Computed values

formula	system	functional	remark	result
gaseous TiCpMe2	name: (cyclopentadienyl)dimethyltitanium	G0W0@ωB97X-D3(BJ)//ωB97X-D3(BJ)	not checked against measurements	vertical ionization energy from occupied level 1 (counted from the HOMO, degenerate levels as one) 7.2 eV; vertical ionization energy from occupied level 2 (counted from the HOMO, degenerate levels as one) 8.9 eV; vertical ionization energy from occupied level 3 (counted from the HOMO, degenerate levels as one) 9.3 eV; vertical ionization energy from occupied level 4 (counted from the HOMO, degenerate levels as one) 9.3 eV; vertical ionization energy from occupied level 5 (counted from the HOMO, degenerate levels as one) 9.4 eV; vertical ionization energy from occupied level 6 (counted from the HOMO, degenerate levels as one) 13.1 eV
TiN(111), with a full layer of NH in the places of the next N	intact adsorbed BCl3, coverage 1.08 per nm²	r²SCAN on r²SCAN+rVV10 geometries	an idealized termination	work function of the adsorbate-covered surface 4.77 eV
an O vacancy near the interface of HfO2 on Ge(001)	0.2 Å into the amorphous HfO2 from interface 2, the lower (001) face of Ge against HfO2, at a site bonded to 2 Ge + 1 Hf	DFT-r2SCAN	one site in one model; shallow levels aren't counted; includes a wider rearrangement of the stack	thermodynamically stable charge state across the entire band gap of Ge 0.00 e
interstitial O in amorphous In-Ga-Zn oxide (In:Ga:Zn = 1:1:4)	-	DFT-HSE06	a learned potential made the glass; not checked against measurements; it may sooner change its charge at most sites; a lower hop is often missed	standard deviation over sites of the lowest single-hop barrier (charge 0, the O-O bond passes to another pair of O) 0.35 eV
amorphous In-Ga-Zn oxide (In:Ga:Zn = 1:4:1)	O atom (bonded to 2 Ga and 1 Zn; 3.10 Å from the defect) at an O vacancy (charge 0; the missing O was bonded to 1 In, 1 Ga and 1 Zn; nearest metals Ga at 1.5 Å, In at 1.6 Å, Zn at 2.2 Å, Ga at 3.3 Å and Ga at 3.6 Å)	LAK on r²SCAN geometries	such values missed their lab check; a learned potential made the glass	C_Q(¹⁷O) 5.85 MHz
pre-reactive complex for gas-phase ligand exchange between SiH3I and AlH3 to form SiH4 and AlH2I	singlet	ωB97X-D3(BJ)	-	distance between the Si and I atoms whose bond is broken in the reaction 2.46 Å; Si-I Mayer bond order (bond broken by the reaction) 1.03; distance between the Al and H atoms whose bond is broken in the reaction 1.60 Å; Al-H Mayer bond order (bond broken by the reaction) 0.91; distance between the Si and H atoms that become bonded in the reaction 2.93 Å; Mayer bond order of the new Si–H bond made by the reaction 0.04
gas-phase oxidative-addition pathway from IrH(CO)3 + CH3OH to IrH2(CH3O)(CO)3	-	transition-state theory with Eckart tunneling on PBE0-D3(BJ)//ωB97X-D3(BJ)	the same calculation in ωB97M-V missed its lab check on rates; may be far slower at low pressure	log₁₀[k∞(100 °C)/(cm³ molec⁻¹ s⁻¹)] -31.9; log₁₀[k∞(200 °C)/(cm³ molec⁻¹ s⁻¹)] -28.4; log₁₀[k∞(300 °C)/(cm³ molec⁻¹ s⁻¹)] -26.0; log₁₀[k∞(400 °C)/(cm³ molec⁻¹ s⁻¹)] -24.3
clean GaAs(111)A-2×2	reaction H2O(g) → OH* + H* (dissociative adsorption; OH goes to the Ga atom and H to the As atom) at two bonded surface atoms (bare Ga and bare As), 1.66 nm² cell	r²SCAN+rVV10	-	transition-state interatomic distance of the O–Ga bond made in the reaction 1.93 Å; transition-state interatomic distance of the H–As bond made in the reaction 1.63 Å; TS bond length of the O–H bond that is cleaved 1.56 Å; lower bound on the imaginary frequency of the transition state 909 1/cm
Si	bismuth–zinc defect pair (Bi(Si)–Zn(Si)), charge 0, spin 1/2, about Cs symmetry, nucleus: Zn with 3 Si at 2.33 to 2.44 Å and 1 Bi at 2.66 Å, part of the defect, 2.44 Å from the atom with the most spin	PBEsol on HSE06 geometries	probably depends on the cell's size	eQV_zz/h (⁶⁷Zn) -31.4 MHz; net spin within the atom's Voronoi cell 0.077 electrons
CH3OH(ad) → CH3O(ad) + H(ad) on Mo(110) with toluene precoverage 1.1 nm⁻²	1.75 nm² cell	rev-vdW-DF2	this method missed its lab check on clean surfaces' barriers; the clean surface's cell may differ in width	ΔEa,app (covered − clean), with gas-phase reference states 0.08 eV
CH2NCCH on the (001) face of Al/Cu-terminated η2-CuAl in the b < c < a setting	-	optB88-vdW//rev-vdW-DF2	the same calculation in rev-vdW-DF2 missed its lab check on binding energies	Gibbs adsorption energy within the harmonic approximation at 200 °C and 10 Pa -2.15 eV; Gibbs adsorption energy within the harmonic approximation at 300 °C and 10 Pa -1.85 eV; Gibbs adsorption energy within the harmonic approximation at 400 °C and 10 Pa -1.56 eV
aqueous equilibrium [Pb(C2H5O7P2)(H2O)3]⁻ ⇌ [Pb(C2H4O7P2)(H2O)]²⁻ + 2 H2O + H⁺	ligand, in any protonation state: 1-hydroxyethane-1,1-diphosphonate	PBE0-D3(BJ)/SMD//B3LYP-D4 with no outer waters and a literature proton hydration energy	the same calculation in ωB97M-V/SMD missed its lab check; the method's mean absolute error on like measurements is 4.1 log units	acidity constant pK_a at 25 °C 6.3